Computed values

r2SCAN on HSE06 geometries run on beta-Si₃N₄ (P6₃/m), (Mg_Si–V_N) defect complex, charge 0, spin 1/2, on the N site with 3 Si at a mean 1.73 Å, about Cs symmetry, nucleus: Si with 4 N at 1.72 to 1.76 Å, 4.75 Å from the atom with the most spin, mean of 2 alike (remark: this charge is never the stable one; the isotropic part lacks core polarization) finished: isotropic ²⁹Si hyperfine coupling a = -7.09 MHz, axial ²⁹Si hyperfine coupling b (A∥ = a + 2b) = -0.45 MHz
PBEsol on HSE06 geometries run on diamond cubic Si (Fd3̄m), (B_Si–Mnᵢ) defect complex, charge +1, spin 5/2, about C3v symmetry, nucleus: Si with 4 Si at 2.35 to 2.36 Å, 4.84 Å from the atom with the most spin, mean of 3 alike (remark: the isotropic part lacks core polarization) finished: isotropic ²⁹Si hyperfine coupling a = -2.55 MHz, axial ²⁹Si hyperfine coupling b (A∥ = a + 2b) = -0.92 MHz
HSE run on α-quartz SiO₂, (C_Si–Ge_Si) defect complex, charge +1, spin 1/2, about C1 symmetry, nucleus: Si with 4 O at 1.61 Å, 4.12 Å from the atom with the most spin (remark: the isotropic part lacks core polarization) finished: isotropic ²⁹Si hyperfine coupling a = -0.71 MHz, axial ²⁹Si hyperfine coupling b (A∥ = a + 2b) = -0.33 MHz
DD-PBE0 on HSE06 geometries run on 4H-SiC, point defect W_Si, 4H polytype, charge 0, spin 1, on the quasi-cubic site of Si, about C3v symmetry, nucleus: Si with 4 C at 1.87 to 1.89 Å, 3.13 Å from the atom with the most spin, mean of 6 alike (remark: the isotropic part lacks core polarization) finished: isotropic ²⁹Si hyperfine coupling a = -29.2 MHz, axial ²⁹Si hyperfine coupling b (A∥ = a + 2b) = -1.63 MHz